Computed values

| Crystal | Symmetry | System | Functional | Result |
|---|---|---|---|---|
| AsP5 | Cm | 2D form, 2 layers thick | HSE06+D3 | average distance from each atom to its closest neighbor 2.238 Å; thickness between the outermost atoms 8.372 Å; mean layer spacing 5.349 Å |
| PtAuAg2 | Pmm2 | - | r2SCAN meta-GGA | V/N 17 Å3/atom |
| YTaN2O(0 1 0) | Pmc21 | film thickness 10.9 Å | DFT (PBEsol) | γ_surf 1.1 J m-2 |
| HgIn2PbI3Cl | Cm | - | r2SCAN meta-GGA | hole effective mass (harmonic mean over directions) 0.563 m_0; enthalpy of mixing ΔH_mix from the C2/m end members HgIn2PbCl4 and HgIn2PbI4 -0.479 meV per atom |